IrBaGe3 (I4mm), (101)-oriented surface, a half layer of Ba termination above Ge and Ge / r²SCAN / work function: 2.5 eV
RbH2I3O9 (P1), (001) surface, ending in HO (out of HO2) over O, from the bulk band edges / r²SCAN / IP: 7.5 eV